Task: estimate the PET-MAD-S 1.6+D3(BJ) (machine-learned potential) result for HfZr2TiO8 in Cmm2.
Answer: V/N 12.1 Å3/atom

Q: What does PBE give for MgCd2ZnO4 (magnesium cadmium zinc oxide) in Pmmm, #47 (at 3 GPa)?
A: The V/N is 11.8 Å3/atom.